First-principles data

formula & space group & system & functional & Bader charge of He at the lowest-energy site in the fault [e] & d_min(He–X) at the minimum-energy site in the fault, X = any neighbouring atom [angstrom] & Bader charge of He far from the fault [e] & shortest interatomic distance to He at a site far from the fault [angstrom] & relaxation volume far from the fault [Å^3] \\
\hline
AlN (aluminium nitride) & P6_3mc & interstitially incorporated helium at the prismatic fault with (11-20) habit plane, 1/2[1-101] shift, net charge 0 in units of the elementary charge & r²SCAN & -0.07 & 2.198 & -0.11 & 1.994 & 3.2 \\